Calculated properties

* 2×1 Si(001) surface (clean except at the reaction site), band of the Si-H stretch of SiH bonded to three Si (one mode per cell) at the reacting site before the step Cl* + H* → HCl(g) (at the two atoms of one dimer (Si-Cl and Si-H)), 2.4 nm² cell: r²SCAN+rVV10 (remark: not checked against measurements; this method's intensities are noisy on Si and Ge, and weak ones by twofold or more) IR intensity per cell with the field normal to the surface 14 km/mol